First-principles data

Crystal	System	Theory	Remark	Result
SiO<sub>2</sub>(101) surface in the α-cristobalite phase with a silanol number of 4.9 OH/nm² (single silanols)	etch step (*O)2SnF2 + H2O(g) → (*O)SnF2(OH) + *OH (H2O breaking the Sn-O back bond; once the site has reacted with 1 HF; Sn in place of the reacting Si atom; the site also has a dative bond to *OH), cell area 1.63 nm²	RPBE//r²SCAN+rVV10	r2SCAN+rVV10 missed its lab check on barriers; the saddle covers only part of the step	E<sub>act</sub> (adsorbed reactants → TS) 1.37 eV; energy of the transition state with respect to the infinitely separated reactants 0.93 eV; reverse barrier 0.97 eV
the reactant complex of the gas-phase abstraction TiBr4 + H → TiBr3 + HBr	doublet	PBE0-D3(BJ)//ωB97X-D3(BJ)	not checked against measurements	relative enthalpy at 298 K (vs. separated reactants) -1.7 kJ/mol
amorphous InGaZnO4 of low density (4.75 g/cm³)	O atom (neighbours Ga at 1.83 Å (which has 3 O), In at 2.03 Å (5 O), Zn at 2.10 Å (4 O); 3.14 Å from the defect) at an O vacancy (charge 0; the missing O was bonded to 1 In, 1 Ga and 1 Zn; nearest metals In at 1.6 Å, Ga at 1.7 Å, Zn at 1.8 Å, In at 3.7 Å and Zn at 4.0 Å)	LAK on r²SCAN geometries	such values missed their lab check; a learned potential made the glass	oxygen-17 quadrupolar coupling C_Q -4.61 MHz; quadrupolar asymmetry parameter η<sub>Q</sub> 0.66
a free-standing (001) film of 6 cation layers cut from polar orthorhombic (Pca21) ZrO2	polar axis c, 1×2 cell, with 2 × (OH⁻ added on the positive face and H⁺ added on the negative face), doped with 1 Sr for Zr and 1 O vacancy per 53 Å² cell, dopants in the outermost cation layer at the polarization's positive face	LDA on r²SCAN+rVV10 geometries	not checked against measurements; sensitive to the arrangement of H	doping-induced change in the vacuum level difference (positive polar surface minus negative polar surface) 0.53 eV